DFT results

Compound  Symmetry  Functional  Remark  Result
Sr2TiTaO6  No. 14  r²SCAN+U  -  calculated electronic band gap 0.7 eV
Pd2Au2MoTe5  No. 2  r²SCAN+rVV10  -  maximum local magnetic moment 0.67 Bohr magnetons; magnetization 0.00 T; magnitude of the spin polarisation of the Fermi-level density of states 0.00 %; energetic preference for ferromagnetism over the lowest-lying alternative ordering -9 meV per magnetic atom
CuAu3TeSe(10-14) surface  No. 160  r²SCAN+rVV10  perhaps lowered by a distortion  surface energy σ 0.5 J/m^2
Sr12Co5FeGa6As6O18  C222  PBEsol  -  density 6.06 g/cm³; formation energy with respect to competing phases 8 meV atom⁻¹; DOS at EF 0.22 per eV per atom
Ho2Cr2O7  No. 1  r²SCAN+U  -  formation energy from the elements -3.0 eV atom⁻¹
Mo3N4  P-31m  r2SCAN  -  mean atomic volume 11 Å^3/atom
FeRhO3  No. 161  r²SCAN+U  -  E(trial's own order) − E(lowest order found, collinear or not) 0.0 meV per magnetic atom; stabilisation energy of non-collinear magnetic order at fixed crystal structure 0.0 meV per magnetic atom; noncollinear (NCL) energy gain ΔE vs. the lowest collinear (CL) state 0.0 meV per magnetic atom; stabilisation energy of non-coplanar magnetic order with respect to the lowest-energy planar or collinear order 0.0 meV per magnetic atom; stabilisation of the most favourable collinear or non-collinear magnetic structure with respect to FM 123 meV per magnetic atom; μ₀M (noncollinearity allowed) 0.00 T
Cs6Fe9O16  No. 155  r²SCAN+U  -  K0 69 GPa
Hf2Te5  No. 164  r²SCAN+rVV10  -  density 7.54 g/cm³; formation energy with respect to competing phases 22 meV atom⁻¹; atomization energy per atom 4.52 eV atom⁻¹; DOS at EF 0.13 per eV per atom
HgZnAs4  C2  r²SCAN+rVV10  -  K0 44 GPa
Cu3SF  Pbcm  r²SCAN+rVV10  -  formation energy from the elements -0.7 eV atom⁻¹
BaYCuO3  No. 62  r²SCAN+rVV10  -  calculated electronic band gap 3.2 eV